Simulation summary

Crystal & Space group & System & Functional & Remark & Conduction-band effective mass [m_0] \\
\hline
sodium yttrium tetrafluoride & R$\bar{3}$m & - & DFT (PBEsol) & - & 0.57 \\
Al$_2$Ge$_2$O$_5$ & P$\bar{3}$m1 & lattice fixed to that of Sc$_2$Ge$_2$O$_5$ & DFT (LDA) & - & 0.26 \\
AuSi2N3 & Cmc21 & +2.4% biaxial strain in the (100) plane & DFT (PBEsol) & - & 1.12 \\
mercury(II) iodide & - & two-dimensional (2D) nanosheet & DFT (r2SCAN) & - & 0.46 \\
Rb$_2$FCl & P4/mmm & - & PBE+D3(BJ) & - & 0.46 \\
HfPtS$_4$ & P2/m & biaxially strained by +1.5% in the (100) plane & rev-vdW-DF2 & - & 0.43 \\
CsLiSnN$_2$ & P$\bar{4}$m2 & biaxially strained by +0.5% in the (001) plane & DFT (PBEsol) & - & 0.20 \\
AgH$_4$GaO$_4$ & P2/m & at 1 GPa & PBE+D3(BJ) & doubtful: the differences between the cells may be largely numerical noise or rounding & 0.37 \\
potassium hexafluoroantimonate(V) & P4$_2$/mcm & at 10 GPa & revTPSS & - & 0.87 \\
KTlCl$_2$ & P$\bar{3}$m1 & - & PW91 & - & 0.45 \\
Zn$_2$InAl$_3$O$_8$ & Cm & uniaxial strain ε = +2% along [100] & PBEsol+D3(BJ) & - & 0.29 \\
KSrCO$_3$F & P$\bar{6}$m2 & biaxially strained by -1% in the (0001) plane & GLLB-SC & - & 0.65 \\